First-principles data

Formula  Space group  Method  Result
RuPS  P2_1/c, No. 14  DFT-r2SCAN  rms displacement along one axis at 0 K (Ru) 0.029 Å; rms displacement along one axis at 0 K (P) 0.042 Å; rms displacement along one axis at 0 K (S) 0.041 Å
Na2SrV4O12  P4/nbm, No. 125  DFT-r2SCAN  rms displacement along one axis at 0 K (Na) 0.073 Å; rms displacement along one axis at 0 K (Sr) 0.041 Å; rms displacement along one axis at 0 K (V) 0.042 Å; rms displacement along one axis at 0 K (O) 0.065 Å
ullmannite-type PdSbSe  -  DFT-r2SCAN  rms displacement along one axis at 0 K (Pd) 0.037 Å; rms displacement along one axis at 0 K (Sb) 0.036 Å; rms displacement along one axis at 0 K (Se) 0.041 Å
K2MgZn2Se4  C2/m  r2SCAN+rVV10  rms displacement along one axis at 0 K (K) 0.065 Å; rms displacement along one axis at 0 K (Mg) 0.071 Å; rms displacement along one axis at 0 K (Zn) 0.050 Å; rms displacement along one axis at 0 K (Se) 0.046 Å